As measured, unstrained ZrO2 (tetragonal, P42/nmc) has a band gap of 5.8 eV. At the HSE06@PBE level, ZrO2 (P42/nmc) (+2.4% biaxial strain in the (001) plane, other dimensions held) shows a computed E_gap of 5.66 eV.

According to GFN1-xTB (tight binding), Nb1 S2 Se2 W1 (P-6m2) (at 1 GPa) has a computed E_gap of 0.00 eV.

At the AM05 level, Ge1 Pd4 Ti1 (P-6m2) (at 6 GPa) shows a computed E_gap of 0.00 eV.

According to DFT-LDA, B2 N1 P1 (P-6m2) has a volume per atom of 12.6 A^3/atom.

According to PET-MAD-S 1.6 (machine-learned potential), K4SnS4 (P-43m) (-1.5% biaxial strain in the (001) plane) has a volume per atom of 29.7 A^3/atom.

At the GW (G0W0@PBE) level, Ga1 N3 Sc1 Y1 (I4mm) shows a computed direct band gap of 1.334 eV.

According to GGA-PBE, O6 Si2 Ti1 (C222) (under uniaxial strain of -0.8% in the [010] direction) has a frequency of the lowest Γ-point optical mode (negative values denote imaginary frequencies) of -50.92 cm-1 and an average electronic part of the relative permittivity of 2.757.

According to MS2, MnPd2Li (Fm-3m) (on the lattice of MnPd2Sb) has a computed E_gap of 0.00 eV.